An O atom (bonded to 3 Al at 1.78 to 1.94 Å; 3.5 Å from the defect's centre; 3.7 Å into the amorphous Al2O3 from the interface) at an O vacancy (charge 0; 4.4 Å into the amorphous Al2O3 from the interface) in a stack of Al<sub>2</sub>O<sub>3</sub> on SiO<sub>2</sub> (both amorphous) was studied in PBEsol ΔSCF on HSE06 geometries (remark: atoms' shifts narrowly missed their lab check; one small model of the interface; includes a wider rearrangement of the stack; atoms move off their sites), where its core-level O 1s binding-energy shift (relative to the mean line inside the amorphous Al2O3 without the defect) equals 0.20 eV, its initial-state part of the O 1s shift (relative to the mean line inside the amorphous Al2O3 without the defect) equals 0.30 eV and its final-state (screening) part of the O 1s shift (relative to the mean line inside the amorphous Al2O3 without the defect) equals -0.10 eV.

Within r2SCAN ΔSCF on r2SCAN+rVV10 geometries, an O atom (bonded to 3 Al of the surface) of adsorbed atomic O on clean Al(111) (0.91 nm⁻² coverage) (remark: not checked against measurements) is found to have a core-level O 1s binding-energy shift (relative to O bonded to 2 H in gaseous H2O, after adding the adsorbate-free surface's work function) of -4.93 eV, an initial-state part of the O 1s shift (relative to O bonded to 2 H in gaseous H2O, after adding the adsorbate-free surface's work function) of 0.29 eV and a final-state (screening) part of the O 1s shift (relative to O bonded to 2 H in gaseous H2O, after adding the adsorbate-free surface's work function) of -5.22 eV.

Within r2SCAN ΔSCF on r2SCAN+rVV10 geometries, an O atom (bonded to C, and to 2 Mo of the surface) of intact adsorbed acetone on (110) surface of molybdenum with a 2×1 superstructure of oxygen in threefold hollows at half-monolayer coverage (0.89 nm⁻² coverage) (remark: not checked against measurements) is found to have a core-level O 1s binding-energy shift (relative to O bonded to C in gaseous acetone, after adding the adsorbate-free surface's work function) of -0.02 eV, an initial-state part of the O 1s shift (relative to O bonded to C in gaseous acetone, after adding the adsorbate-free surface's work function) of 3.65 eV and a final-state (screening) part of the O 1s shift (relative to O bonded to C in gaseous acetone, after adding the adsorbate-free surface's work function) of -3.67 eV.

An O atom (neighbours Ga at 1.94 Å (which has 4 O), Zn at 2.00 Å (4 O), In at 2.17 Å (5 O), In at 2.25 Å (5 O); 1.8 Å from the defect) at an O vacancy (charge +2; the missing O was bonded to 2 In and 1 Ga; nearest metals Ga at 1.7 Å, In at 2.5 Å, In at 2.7 Å, Zn at 3.1 Å and In at 3.4 Å) in a-InGaZnO<sub>4</sub> (low density, 4.75 g/cc) was studied in r2SCAN ΔSCF (remark: not checked against measurements; a learned potential made the glass; without the cell's charged background, about 0.2 eV higher per unit of positive charge), where its core-level O 1s binding-energy shift (relative to its element's mean in the defect-free film) equals 0.67 eV.